- CuAlSe2 (Amm2), +2% biaxial strain in the (001) plane: PW91 density of states within about 0.2 eV of the Fermi level 0.224 states/eV per atom, mean Fermi velocity 7.918 10⁵ m/s
- gamma-TiCu (P4/nmm), -2% uniaxial strain along [001]: DFT-PBEsol density of states within about 0.2 eV of the Fermi level 0.603 states/eV per atom, mean Fermi velocity 3.624 10⁵ m/s
- In4Te2SeS (I-4m2), +3% equibiaxial strain in (001): DFT-PBEsol density of states within about 0.2 eV of the Fermi level 0.412 states/eV per atom, mean in-plane stress, positive in tension 2.356 GPa
- ZrW2TiSi4 (Pm), +1.5% biaxial strain in the (001) plane: DFT-PBEsol density of states within about 0.2 eV of the Fermi level 0.663 states/eV per atom
- PbTaCSn (R3m): LAK density of states within about 0.2 eV of the Fermi level 0.515 states/eV per atom
- AgCu2Al (R3m), under 6 GPa pressure: DFT (LDA) density of states within about 0.2 eV of the Fermi level 0.264 states/eV per atom
- Fe3MnB2 (Fmm2): DFT-PBEsol density of states within about 0.2 eV of the Fermi level 0.977 states/eV per atom, spin polarisation near the Fermi level 6.45 %, largest spin moment on one atom 1.633 μB
- ZrHfSi2 (Pmmm): PW91 density of states within about 0.2 eV of the Fermi level 0.448 states/eV per atom, mean Fermi velocity 4.066 10⁵ m/s
- RhCoAl2 (P4/mmm), -0.75% uniaxial strain along [100]: DFT-PBEsol density of states within about 0.2 eV of the Fermi level 0.378 states/eV per atom, mean Fermi velocity 3.722 10⁵ m/s
- ScBi2MnO6 (R3): DFT-r2SCAN density of states within about 0.2 eV of the Fermi level 0.394 states/eV per atom, spin polarisation near the Fermi level 100 %, largest spin moment on one atom 3.761 μB
- Sn3CGe2 (P3m1): revTPSS density of states within about 0.2 eV of the Fermi level 0.119 states/eV per atom
- AgGaSSe, two-dimensional structure: DFT-PBE density of states within about 0.2 eV of the Fermi level 0.688 states/eV per atom
- fcc copper: DFT-r2SCAN density of states within about 0.2 eV of the Fermi level 0.283 states/eV per atom, mean Fermi velocity 11.54 10⁵ m/s
- AgPd2Sb2 (P-3m1), under 2 GPa pressure: DFT-PBE density of states within about 0.2 eV of the Fermi level 0.414 states/eV per atom
- ZrTiSe2Te2, two-dimensional structure: WC (remark: doubtful) density of states within about 0.2 eV of the Fermi level 0.291 states/eV per atom
- LiRhPtBi (F-43m), under 9 GPa pressure: WC (remark: doubtful: the average over energy may be far from the value at the Fermi level itself, and can even change the other way) density of states within about 0.2 eV of the Fermi level 0.866 states/eV per atom
- HgGeO3 (R32), -3% (0001) biaxial strain, out-of-plane dimension fixed: PBE+D3(BJ) (remark: doubtful) density of states within about 0.2 eV of the Fermi level 0.023 states/eV per atom
- TiGePTe2, sheet, -1% biaxial strain in its plane: DFT-PBE density of states within about 0.2 eV of the Fermi level 0.473 states/eV per atom
- AuNiPdSn (P3m1), +1.2% equibiaxial strain in (11-20): DFT-r2SCAN density of states within about 0.2 eV of the Fermi level 0.464 states/eV per atom, mean Fermi velocity 5.138 10⁵ m/s
- Au2NiAg (F-43m), in the unit cell of Cu2NiAg: DFT-PBEsol density of states within about 0.2 eV of the Fermi level 0.389 states/eV per atom, mean Fermi velocity 7.332 10⁵ m/s, largest spin moment on one atom 0.000 μB
- ZnCu (P4mm), in the unit cell of MgCu: PW91 (remark: doubtful) density of states within about 0.2 eV of the Fermi level 0.296 states/eV per atom
- hexagonal close-packed elemental cadmium: DFT (LDA) density of states within about 0.2 eV of the Fermi level 0.198 states/eV per atom, mean Fermi velocity 14.39 10⁵ m/s
- KLaPt2Sb2 (Pmm2): LAK density of states within about 0.2 eV of the Fermi level 0.512 states/eV per atom
- HfTiGe2 (Cmmm): r2SCAN+rVV10 density of states within about 0.2 eV of the Fermi level 0.416 states/eV per atom